Relaxed structures from a DFT study of an N vacancy near the interface of Si3N4 on Si(111)

They can include metastable forms and reference structures, such as a clean host or a free molecule. Learned potentials proposed many of the starting structures, and made any amorphous part.

A periodic cell (H25N82Si172, charge +3), relaxed in r2SCAN:
279
Lattice="11.5491 0 0 0 13.3358 0 -0.9832 0.6514 26.3475" pbc="T T T"
Si 1.611 3.403 0.47
Si 7.432 6.512 0.451
Si 11.147 6.694 0.455
Si 3.616 6.934 0.565
Si 1.796 10.189 0.647
Si 11.213 0.324 0.708
Si 5.27 3.612 0.684
Si 5.694 10.234 0.724
Si 3.481 0.201 0.757
Si 9.327 10.249 0.918
Si 9.343 3.395 0.982
Si 7.492 0.195 1.134
Si 1.651 5.7 1.177
Si 11.328 9.011 1.253
Si 7.485 8.868 1.386
Si 5.455 5.772 1.526
Si 3.702 9.114 1.457
Si 1.574 12.41 1.488
Si 3.489 2.4 1.563
Si 7.264 2.49 1.603
Si 9.338 5.677 1.591
Si 5.465 12.433 1.554
Si 11.337 2.427 1.704
Si 9.438 12.432 1.793
Si 1.669 5.697 3.655
Si 11.326 9.02 3.704
Si 7.45 8.989 3.783
Si 3.637 9.061 3.81
Si 3.554 2.397 3.903
Si 7.384 2.429 3.937
Si 9.352 5.722 3.923
Si 5.512 5.755 3.881
Si 1.626 12.403 3.853
Si 5.48 12.424 3.888
Si 11.301 2.388 4.01
Si 9.423 12.398 4.071
Si 1.698 7.913 4.532
Si 3.57 4.631 4.63
Si 11.324 4.639 4.649
Si 9.406 7.962 4.617
Si 3.574 11.283 4.614
Si 7.425 11.257 4.6
Si 1.674 1.265 4.74
Si 5.489 1.301 4.715
Si 9.333 1.312 4.748
Si 7.423 4.636 4.712
Si 5.532 7.965 4.674
Si 11.336 11.215 4.68
Si 1.691 7.908 6.921
Si -0.26 4.608 7.01
Si 3.584 4.6 7.012
Si 7.439 4.616 7.049
Si 9.376 7.941 6.975
Si 5.514 7.956 7.021
Si -0.236 11.271 7.015
Si 3.586 11.274 6.953
Si 7.408 11.278 6.97
Si 1.674 1.271 7.081
Si 5.507 1.29 7.059
Si 9.335 1.282 7.093
Si 1.693 10.142 7.721
Si 9.358 10.178 7.711
Si 1.655 3.513 7.848
Si -0.232 6.83 7.755
Si 3.607 6.813 7.798
Si 7.441 6.843 7.79
Si 5.501 10.187 7.803
Si -0.258 13.512 7.845
Si 3.612 13.47 7.805
Si 5.532 3.516 7.863
Si 9.361 3.5 7.864
Si 7.409 13.489 7.872
Si 1.685 10.171 10.04
Si 9.349 10.174 10.028
Si -0.238 6.808 10.097
Si 7.41 6.82 10.132
Si 3.627 13.451 10.135
Si 1.636 3.51 10.219
Si 5.562 3.502 10.243
Si 9.338 3.466 10.236
Si 3.62 6.776 10.161
Si 5.489 10.181 10.161
Si -0.257 13.542 10.213
Si 7.392 13.473 10.261
Si -0.249 9.069 10.722
Si 3.608 2.353 10.834
Si 3.559 9.015 10.845
Si 7.453 9.059 10.829
Si 9.359 5.73 10.87
Si 1.697 12.384 10.893
Si 9.376 12.361 10.892
Si 1.682 5.748 11.006
Si -0.28 2.435 11.123
Si 5.549 5.72 11.107
Si 5.475 12.351 11.126
Si 7.445 2.34 11.168
Si -0.288 9.063 13.006
Si 3.589 2.334 13.124
Si 7.398 9.071 13.137
Si 9.342 5.785 13.183
Si 3.461 9.026 13.156
Si 9.375 12.322 13.209
Si 1.675 12.427 13.23
Si 1.762 5.792 13.387
Si 5.584 5.725 13.542
Si 7.456 2.284 13.635
Si -0.309 2.556 13.55
Si 5.396 12.297 13.563
Si 9.361 8.029 13.879
Si -0.195 11.235 13.902
Si 1.66 1.349 14.041
Si 5.443 8.09 13.986
Si 7.455 11.228 14.034
Si 3.642 4.469 14.082
Si 1.523 8.045 14.093
Si -0.256 5.029 14.212
Si 3.397 11.094 14.204
Si 9.542 1.045 14.307
Si 5.304 1.202 14.341
Si 7.628 4.644 14.332
H 7.646 11.015 15.502
N 9.664 8.208 15.6
N 5.448 8.749 15.591
N 0.145 11.19 15.641
N 1.931 1.457 15.749
N 3.524 3.882 15.685
H 7.092 2.141 15.782
N -0.553 5.861 15.822
N 1.033 8.404 15.816
N 3.015 10.404 15.848
N 9.848 13.555 15.861
N 8.077 4.807 16.021
H 9.377 9.117 15.956
N 4.756 1.229 16.064
H 6.272 8.493 16.13
Si 3.322 2.248 16.316
Si -0.438 7.599 16.322
Si 1.329 10.078 16.339
H 1.51 0.783 16.393
Si 9.699 5.001 16.629
Si 4.353 9.55 16.633
H -0.314 3.177 16.661
Si -0.595 12.364 16.671
N 7.136 2.252 16.794
N 10.256 3.38 16.832
Si 7.089 3.941 17.247
N 7.035 13.008 17.246
Si 8.759 13.343 17.195
Si 4.025 4.407 17.268
Si 5.929 1.153 17.364
N 5.628 4.644 17.501
H 8.089 7.841 17.522
H 3.46 7.489 17.563
H 3.518 12.389 17.57
H 2.014 5.492 17.683
N 5.237 10.555 17.701
N 9.644 11.872 17.671
N 0.635 13.027 17.738
N 3.853 8.403 17.81
N 3.245 2.896 17.889
N 2.963 5.568 18.035
N 1.009 10.369 18.036
Si 6.618 11.514 18.035
N 9.54 5.819 18.143
N 10.798 8.161 18.052
H 0.292 0.524 18.213
Si 9.629 2.709 18.27
N 9.375 1.032 18.423
Si 9.219 7.443 18.364
N 7.812 10.315 18.547
N 3.223 12.135 18.509
N 8.157 3.614 18.624
Si 1.555 11.92 18.713
H 10.117 5.432 18.883
N 5.121 1.437 18.999
H 0.148 3.51 19.123
Si 0.087 9.317 19.053
Si 4.473 11.171 19.19
Si 9.231 11.179 19.151
Si 3.75 2.551 19.444
N -0.608 2.9 19.409
Si 4.523 8.379 19.358
H 7.324 1.048 19.531
N 5.901 12.083 19.48
Si 3.117 5.572 19.746
Si 7.229 9.259 19.719
Si 8.69 0.664 19.939
H 1.624 1.738 19.904
N 8.38 7.79 19.963
N 10.344 10.132 20.016
Si 7.789 4.225 20.14
N 6.572 5.472 20.248
N 3.821 7.102 20.191
Si 5.587 13.605 20.162
N 4.065 4.152 20.266
N 4.22 9.799 20.294
N 8.583 12.316 20.308
N 1.22 8.992 20.355
N 1.507 11.964 20.442
N 2.431 1.971 20.48
N 1.587 6.126 20.53
Si 6.777 7.058 20.524
Si 2.259 7.697 20.843
H 8.972 7.924 20.799
N 9.28 4.554 20.909
Si 10.37 3.178 20.98
N 9.161 1.833 21.135
N 6.782 3.295 21.212
Si 5.494 4.43 21.212
N 7.169 9.928 21.251
N 4.374 12.954 21.251
Si 1.368 10.49 21.37
N 6.548 0.704 21.562
Si 2.769 12.522 21.612
Si 7.742 11.562 21.722
N 0.337 3.934 21.758
Si 10.217 10.097 21.79
Si 0.679 5.59 21.886
Si 7.606 1.999 21.955
Si 3.787 9.653 22.088
Si 2.065 1.962 22.192
N 6.5 7.387 22.173
N 2.753 10.937 22.322
N 2.77 8.255 22.391
Si 9.429 5.065 22.501
N -0.83 6.228 22.498
N 0.156 10.435 22.514
Si 6.598 8.997 22.615
N 9.12 11.165 22.595
Si 5.485 13.164 22.564
N 9.601 8.702 22.763
N 2.42 13.68 22.763
N 5.175 5.003 22.858
N 6.54 11.925 23.005
H 2.612 5.491 23.099
N 5.083 9.58 23.131
N 0.589 1.934 23.169
N 3.324 2.704 23.231
N 8.053 5.541 23.301
N 1.692 5.894 23.277
N 9.949 3.641 23.384
Si 6.441 6.107 23.405
Si 0.1 3.544 23.465
Si 10.494 7.485 23.642
N 7.803 1.939 23.652
Si 1.982 7.547 23.782
Si 8.921 9.937 23.806
N 4.958 0.592 24.006
Si 3.292 1.088 24.019
Si 4.375 3.863 23.99
N 0.436 8.219 24.129
N 7.301 9.57 24.118
Si 5.963 10.709 24.102
Si 0.214 9.957 24.177
Si 6.353 1.554 24.549
Si 9.12 2.693 24.565
Si 0.578 1.723 24.878
N 5.592 3.01 24.868
N 10.197 10.193 24.905
Si 8.36 5.72 24.987
H 3.913 7.993 24.972
H 2.061 11.203 24.971
N 0.63 3.504 25.143
N 9.689 6.886 25.12
H 6.275 3.689 25.201
N 6.729 6.459 25.151
N 2.971 7.671 25.176
H 4.963 12.314 25.246
N 10.342 1.486 25.335
H 3.322 5.565 25.31
N 1.161 10.841 25.263
H 10.161 11.129 25.293
N 2.153 1.009 25.372
N 3.853 4.705 25.378
N 5.073 11.31 25.398
N 8.54 4.057 25.582
H 7.677 13.356 25.582
N 7.07 0.786 25.848
H 8.153 11.298 25.831

A periodic cell (H25N82Si172, charge -1), relaxed in r2SCAN:
279
Lattice="11.5491 0 0 0 13.3358 0 -0.9832 0.6514 26.3475" pbc="T T T"
Si 1.622 3.383 0.492
Si 7.447 6.483 0.488
Si 11.153 6.675 0.472
Si 3.629 6.923 0.548
Si 1.792 10.177 0.639
Si 11.233 0.301 0.731
Si 5.281 3.592 0.715
Si 5.699 10.21 0.713
Si 3.496 0.18 0.77
Si 9.325 10.231 0.927
Si 9.359 3.368 1.019
Si 7.499 0.175 1.145
Si 1.659 5.686 1.176
Si 11.324 8.996 1.246
Si 7.481 8.845 1.39
Si 3.693 9.097 1.442
Si 5.446 5.756 1.534
Si 1.581 12.385 1.492
Si 3.491 2.374 1.578
Si 7.268 2.467 1.612
Si 9.345 5.651 1.616
Si 5.472 12.404 1.553
Si 11.342 2.399 1.728
Si 9.441 12.413 1.804
Si 1.685 5.686 3.663
Si 11.336 9.01 3.708
Si 3.646 9.049 3.804
Si 7.458 8.977 3.791
Si 3.567 2.382 3.922
Si 7.398 2.411 3.949
Si 5.52 5.742 3.893
Si 9.37 5.706 3.945
Si 1.642 12.389 3.862
Si 5.495 12.406 3.891
Si 11.32 2.373 4.035
Si 9.436 12.385 4.083
Si 1.702 7.901 4.531
Si 3.576 4.614 4.639
Si 9.41 7.947 4.621
Si 7.431 11.243 4.606
Si 3.581 11.265 4.61
Si 5.495 1.282 4.719
Si 7.428 4.619 4.716
Si 11.335 4.622 4.66
Si 5.531 7.951 4.676
Si 11.344 11.203 4.684
Si 1.682 1.247 4.756
Si 9.342 1.297 4.758
Si 1.704 7.904 6.927
Si -0.241 4.602 7.024
Si 3.598 4.595 7.025
Si 9.391 7.938 6.984
Si 5.523 7.95 7.028
Si -0.219 11.266 7.022
Si 3.602 11.27 6.952
Si 7.423 11.272 6.979
Si 1.691 1.263 7.1
Si 5.523 1.28 7.067
Si 9.35 1.274 7.105
Si 7.453 4.609 7.057
Si 1.702 10.138 7.718
Si 9.367 10.172 7.711
Si -0.225 6.821 7.76
Si 3.61 6.804 7.804
Si 7.446 6.835 7.789
Si 5.505 10.18 7.801
Si 3.622 13.46 7.811
Si 1.666 3.504 7.859
Si 5.541 3.505 7.867
Si 9.37 3.491 7.869
Si -0.25 13.504 7.854
Si 7.416 13.481 7.879
Si 1.705 10.173 10.04
Si 9.372 10.177 10.03
Si -0.221 6.81 10.107
Si 7.427 6.822 10.135
Si 3.645 13.451 10.144
Si 1.657 3.511 10.233
Si 9.357 3.467 10.245
Si 3.632 6.778 10.172
Si 5.503 10.183 10.163
Si -0.24 13.54 10.226
Si 5.58 3.501 10.252
Si 7.41 13.473 10.274
Si -0.234 9.07 10.714
Si 3.621 2.35 10.838
Si 3.566 9.015 10.844
Si 7.461 9.064 10.813
Si 9.364 5.729 10.869
Si 1.709 12.382 10.896
Si 9.385 12.358 10.895
Si 1.689 5.747 11.019
Si -0.268 2.434 11.126
Si 5.556 5.717 11.104
Si 5.483 12.349 11.135
Si 7.456 2.34 11.177
Si -0.259 9.072 13
Si 3.616 2.341 13.132
Si 7.411 9.085 13.12
Si 9.354 5.798 13.186
Si 3.471 9.028 13.157
Si 9.394 12.336 13.217
Si 1.692 12.434 13.237
Si 1.771 5.795 13.41
Si 5.594 5.733 13.543
Si -0.287 2.568 13.559
Si 5.406 12.296 13.58
Si 7.479 2.295 13.657
Si 9.368 8.047 13.842
Si -0.186 11.242 13.897
Si 1.675 1.358 14.036
Si 5.454 8.095 13.966
Si 7.464 11.235 14.029
Si 3.645 4.475 14.083
Si 1.526 8.044 14.1
Si -0.261 5.036 14.217
Si 3.398 11.086 14.215
Si 9.554 1.061 14.301
Si 5.321 1.198 14.346
Si 7.624 4.659 14.337
H 7.664 11.015 15.493
N 9.668 8.245 15.552
N 5.47 8.751 15.559
N 0.169 11.209 15.632
N 1.959 1.46 15.743
N 3.541 3.882 15.687
H 7.043 2.245 15.794
N -0.572 5.884 15.818
N 1.019 8.408 15.817
N 3.013 10.373 15.837
H 9.337 9.13 15.927
N 9.891 13.596 15.858
N 8.056 4.854 16.029
N 4.779 1.234 16.068
H 6.236 8.404 16.135
Si 3.349 2.249 16.317
Si -0.468 7.627 16.324
Si 1.337 10.077 16.339
H 1.556 0.772 16.387
Si 9.677 5.045 16.637
Si 4.402 9.563 16.639
H -0.34 3.217 16.679
Si -0.547 12.396 16.666
N 7.109 2.335 16.806
N 10.231 3.423 16.849
N 7.082 13.086 17.238
Si 8.811 13.379 17.202
Si 7.07 4.009 17.282
Si 4.009 4.425 17.278
Si 5.955 1.187 17.374
H 8.072 7.857 17.366
N 5.605 4.712 17.52
N 5.222 10.749 17.533
H 3.525 7.588 17.649
H 3.533 12.381 17.61
H 1.959 5.421 17.689
N 9.713 11.939 17.683
N 0.7 13.046 17.721
N 3.266 2.888 17.891
N 4.04 8.439 17.86
N 2.906 5.537 18.03
N 10.737 8.193 18.028
N 0.994 10.374 18.029
Si 6.634 11.579 17.978
N 9.5 5.873 18.133
H 0.359 0.542 18.2
Si 9.61 2.758 18.293
Si 9.108 7.497 18.333
N 9.384 1.079 18.435
N 7.853 10.426 18.466
N 3.233 12.111 18.541
N 8.139 3.659 18.658
Si 1.57 11.909 18.721
H 10.092 5.523 18.88
N 5.131 1.442 19.012
Si 0.048 9.326 19.04
Si 9.227 11.202 19.128
H 0.118 3.589 19.152
Si 4.507 11.103 19.15
N -0.612 2.938 19.417
Si 4.834 8.35 19.429
Si 3.76 2.562 19.457
Si 6.999 9.341 19.491
N 5.909 12.081 19.46
H 7.338 1.079 19.55
Si 3.09 5.603 19.742
N 8.163 7.845 19.82
Si 8.696 0.666 19.945
H 1.627 1.741 19.914
N 10.323 10.139 20.001
N 3.72 7.146 20.099
Si 7.772 4.238 20.196
Si 5.573 13.582 20.162
N 4.053 4.155 20.282
N 6.569 5.442 20.343
N 1.169 8.997 20.342
N 4.199 9.79 20.312
N 8.593 12.326 20.308
N 1.483 11.963 20.448
N 2.436 1.964 20.489
N 1.532 6.122 20.531
Si 6.542 7.076 20.552
H 8.732 8.043 20.65
Si 2.24 7.71 20.782
N 9.278 4.54 20.95
Si 10.368 3.174 20.997
N 9.177 1.82 21.156
N 6.779 3.253 21.242
Si 5.492 4.404 21.243
N 7.141 9.883 21.172
N 4.366 12.955 21.261
Si 1.348 10.476 21.366
N 6.548 0.68 21.564
Si 2.764 12.499 21.609
Si 7.708 11.489 21.666
N 0.341 3.912 21.783
Si 10.192 10.062 21.767
Si 0.681 5.577 21.899
Si 7.609 1.966 21.965
Si 3.775 9.652 22.037
Si 2.072 1.946 22.203
N 6.528 7.334 22.278
N 2.726 10.928 22.333
N 2.732 8.258 22.36
Si 9.428 5.038 22.541
N 0.127 10.42 22.507
N -0.824 6.187 22.552
Si 6.578 8.973 22.555
N 9.089 11.123 22.566
Si 5.489 13.137 22.559
N 9.602 8.669 22.768
N 2.421 13.662 22.767
N 5.182 4.964 22.904
N 6.531 11.89 22.989
H 2.636 5.505 23.078
N 5.058 9.557 23.106
N 0.602 1.915 23.191
N 3.331 2.678 23.252
N 1.708 5.878 23.283
N 9.96 3.607 23.415
N 8.057 5.468 23.362
Si 6.46 6.08 23.45
Si 0.108 3.524 23.484
N 7.813 1.902 23.669
Si 10.49 7.465 23.658
Si 1.985 7.547 23.755
Si 8.895 9.906 23.78
Si 3.3 1.059 24.022
Si 4.385 3.834 24.015
N 4.965 13.896 24.013
N 0.432 8.204 24.141
N 7.281 9.542 24.093
Si 5.946 10.667 24.07
Si 0.186 9.941 24.163
Si 6.359 1.516 24.558
Si 9.13 2.657 24.586
Si 0.592 1.701 24.895
N 5.596 2.966 24.897
H 3.913 8.006 24.946
N 10.166 10.175 24.896
H 2.029 11.193 24.945
Si 8.374 5.674 25.032
N 9.692 6.859 25.147
N 0.642 3.479 25.167
H 6.28 3.646 25.226
N 6.747 6.4 25.215
N 2.979 7.662 25.157
H 4.961 12.278 25.229
H 3.346 5.54 25.326
N 1.132 10.835 25.252
H 10.129 11.113 25.278
N 2.167 0.981 25.384
N 10.36 1.452 25.354
N 3.859 4.67 25.407
N 5.08 11.276 25.39
N 8.564 4.009 25.622
H 7.663 13.302 25.598
H 8.14 11.282 25.845
N 7.074 0.747 25.86

A periodic cell (H25N82Si172, net moment 1 μB), relaxed in r2SCAN:
279
Lattice="11.5491 0 0 0 13.3358 0 -0.9832 0.6514 26.3475" pbc="T T T"
Si 7.453 6.492 0.422
Si 11.164 6.692 0.437
Si 1.625 3.401 0.483
Si 3.638 6.954 0.513
Si 11.214 0.325 0.721
Si 5.288 3.609 0.681
Si 1.769 10.201 0.661
Si 5.686 10.224 0.713
Si 3.483 0.195 0.772
Si 9.305 10.246 0.925
Si 9.355 3.401 0.96
Si 7.49 0.188 1.135
Si 1.672 5.709 1.151
Si 11.306 9.01 1.239
Si 7.471 8.853 1.38
Si 3.683 9.117 1.444
Si 5.458 5.777 1.496
Si 1.567 12.414 1.505
Si 3.5 2.397 1.564
Si 7.275 2.487 1.586
Si 9.349 5.675 1.577
Si 5.463 12.421 1.551
Si 11.333 2.429 1.704
Si 9.433 12.43 1.8
Si 1.683 5.708 3.643
Si 11.325 9.025 3.702
Si 7.45 8.991 3.78
Si 3.637 9.066 3.803
Si 3.562 2.403 3.906
Si 7.394 2.434 3.926
Si 9.361 5.728 3.912
Si 5.519 5.763 3.863
Si 1.627 12.411 3.869
Si 5.485 12.425 3.887
Si 11.305 2.397 4.011
Si 9.426 12.403 4.078
Si 1.695 7.919 4.529
Si 3.575 4.638 4.622
Si 11.329 4.647 4.641
Si 9.402 7.964 4.615
Si 3.573 11.285 4.611
Si 7.423 11.259 4.598
Si 1.674 1.275 4.742
Si 5.493 1.305 4.708
Si 9.334 1.319 4.746
Si 7.425 4.642 4.7
Si 5.527 7.968 4.668
Si 11.333 11.218 4.686
Si 1.695 7.917 6.923
Si -0.252 4.618 7.008
Si 3.59 4.61 7.011
Si 7.443 4.625 7.045
Si 9.378 7.948 6.977
Si 5.516 7.963 7.02
Si -0.235 11.277 7.023
Si 3.591 11.284 6.953
Si 7.411 11.286 6.969
Si 1.677 1.282 7.085
Si 5.513 1.298 7.057
Si 9.337 1.292 7.092
Si 1.693 10.151 7.719
Si 9.351 10.182 7.713
Si 1.657 3.521 7.849
Si -0.233 6.836 7.757
Si 3.607 6.818 7.801
Si 7.437 6.849 7.791
Si 5.5 10.193 7.799
Si -0.262 13.521 7.843
Si 3.611 13.48 7.804
Si 5.533 3.523 7.862
Si 9.362 3.508 7.861
Si 7.407 13.497 7.87
Si 1.69 10.183 10.04
Si 9.343 10.18 10.033
Si -0.233 6.818 10.102
Si 7.413 6.829 10.138
Si 3.626 13.466 10.139
Si 1.641 3.52 10.225
Si 5.566 3.512 10.25
Si 9.344 3.476 10.239
Si 3.63 6.784 10.168
Si 5.494 10.192 10.16
Si -0.26 13.553 10.213
Si 7.396 13.485 10.263
Si -0.252 9.082 10.71
Si 3.608 2.364 10.847
Si 3.563 9.026 10.839
Si 7.443 9.064 10.846
Si 9.357 5.738 10.872
Si 1.688 12.397 10.89
Si 9.372 12.368 10.894
Si 1.688 5.757 11.01
Si -0.28 2.442 11.132
Si 5.554 5.723 11.122
Si 5.472 12.364 11.124
Si 7.446 2.351 11.175
Si -0.287 9.085 12.991
Si 3.594 2.352 13.144
Si 3.475 9.049 13.148
Si 9.352 5.798 13.187
Si 7.387 9.076 13.162
Si 9.37 12.337 13.214
Si 1.657 12.45 13.227
Si 1.778 5.809 13.391
Si -0.311 2.568 13.569
Si 5.606 5.724 13.571
Si 5.392 12.317 13.562
Si 7.461 2.3 13.653
Si 9.365 8.044 13.871
Si -0.207 11.248 13.916
Si 5.428 8.084 14.016
Si 7.444 11.241 14.034
Si 1.66 1.365 14.058
Si 3.65 4.481 14.112
Si 1.529 8.073 14.066
Si -0.245 5.046 14.209
Si 3.379 11.125 14.187
Si 9.53 1.053 14.326
Si 5.31 1.217 14.355
Si 7.668 4.646 14.375
H 7.631 11.035 15.5
N 9.685 8.207 15.573
N 5.364 8.676 15.638
N 3.529 3.891 15.714
N 0.119 11.201 15.651
N 1.945 1.459 15.764
H 7.121 2.086 15.819
N -0.521 5.86 15.807
N 1.041 8.434 15.767
N 2.985 10.46 15.808
N 9.803 13.553 15.868
H 9.314 9.052 15.998
N 4.773 1.238 16.074
N 8.157 4.755 16.054
H 6.138 8.37 16.225
Si 3.337 2.251 16.34
Si -0.411 7.622 16.31
Si 1.321 10.097 16.346
H 1.498 0.801 16.411
Si 4.279 9.563 16.636
H -0.237 3.114 16.694
Si 9.792 4.965 16.677
Si 10.901 12.354 16.693
N 7.18 2.181 16.833
N 10.337 3.332 16.868
Si 8.707 13.335 17.211
Si 7.155 3.889 17.276
Si 4.064 4.399 17.303
H 3.172 7.612 17.334
N 7.002 12.948 17.301
Si 5.934 1.1 17.394
N 5.681 4.58 17.483
H 8.228 7.724 17.577
N 9.568 11.845 17.648
H 3.491 12.4 17.584
N 3.535 8.481 17.716
N 5.177 10.562 17.659
N 0.585 13.037 17.747
N 3.272 2.885 17.914
H 2.051 5.341 17.873
N -0.672 8.181 17.991
N 3.017 5.547 18.11
N 0.994 10.39 18.052
Si 6.593 11.406 18.089
H 0.22 0.516 18.238
N 9.739 5.772 18.182
Si 9.687 2.667 18.307
N 9.386 0.994 18.442
Si 9.37 7.391 18.451
N 3.195 12.138 18.519
N 8.231 3.609 18.642
N 7.751 10.194 18.603
Si 1.525 11.942 18.727
N 5.123 1.385 19.008
H 10.113 5.293 18.992
Si -0.024 9.399 19.047
Si 9.114 11.15 19.129
H 0.192 3.45 19.186
Si 4.435 11.108 19.164
Si 3.68 8.295 19.393
Si 3.778 2.518 19.472
N -0.547 2.813 19.457
N 5.854 12.016 19.514
H 7.348 1.105 19.575
Si 3.331 5.564 19.81
Si 7.394 8.94 19.803
H 1.638 1.706 19.917
N 8.785 7.876 19.948
Si 8.69 0.628 19.957
N 4.483 6.865 19.97
N 10.297 10.268 19.997
Si 7.868 4.257 20.164
N 4.116 9.774 20.237
Si 5.562 13.546 20.178
N 4.158 4.063 20.311
N 8.486 12.292 20.294
N 6.684 5.455 20.35
Si 6.119 7.035 20.408
N 2.442 1.951 20.491
N 0.851 9.069 20.511
N 1.46 12.009 20.453
N 1.75 6.105 20.579
Si 2.006 7.828 20.714
N 9.388 4.51 20.905
H 9.232 7.789 20.852
Si 10.416 3.104 21.031
N 9.22 1.75 21.18
N 6.899 3.239 21.202
Si 5.614 4.353 21.222
N 7.151 9.839 21.244
N 4.345 12.951 21.278
Si 1.241 10.566 21.416
N 6.52 0.69 21.575
Si 2.742 12.518 21.621
Si 7.67 11.465 21.684
N 0.438 3.898 21.795
Si 10.176 10.12 21.771
Si 0.799 5.56 21.91
Si 7.644 1.935 21.958
Si 3.718 9.654 22.011
Si 2.056 1.97 22.204
N 6.311 7.34 22.175
N 2.729 8.237 22.273
N 2.679 10.933 22.325
Si 9.485 5.08 22.475
N -0.74 6.209 22.497
Si 6.512 8.937 22.571
N 0.056 10.593 22.581
N 9.045 11.138 22.596
Si 5.468 13.142 22.574
N 9.625 8.692 22.758
N 2.404 13.677 22.778
N 5.245 4.904 22.87
N 6.5 11.883 22.988
N 5.006 9.594 23.076
N 0.58 1.908 23.196
H 2.691 5.538 23.162
N 3.319 2.687 23.26
N 8.107 5.582 23.263
N 1.75 5.898 23.33
N 9.975 3.63 23.367
Si 6.46 6.1 23.355
Si 0.126 3.531 23.488
Si 10.537 7.491 23.613
N 7.814 1.911 23.666
Si 2.01 7.588 23.725
Si 8.86 9.886 23.779
Si 3.287 1.072 24.026
Si 4.405 3.83 23.993
N 4.952 13.904 24.025
N 0.46 8.263 24.098
N 7.235 9.505 24.095
Si 5.913 10.662 24.063
Si 0.146 9.995 24.184
Si 6.36 1.518 24.556
Si 9.133 2.687 24.552
Si 0.576 1.701 24.895
N 5.598 2.967 24.908
Si 8.391 5.727 24.95
H 3.938 8.072 24.927
N 10.117 10.155 24.923
H 1.955 11.288 24.957
N 6.76 6.43 25.139
N 9.729 6.882 25.104
N 3.002 7.729 25.128
N 0.642 3.486 25.165
H 6.292 3.655 25.202
H 4.941 12.278 25.221
N 10.344 1.478 25.348
H 3.344 5.548 25.294
N 1.088 10.879 25.282
H 10.06 11.096 25.298
N 2.15 0.986 25.389
N 3.881 4.694 25.374
N 5.063 11.278 25.391
N 8.565 4.06 25.56
H 7.663 13.3 25.596
H 8.11 11.294 25.844
N 7.069 0.741 25.855
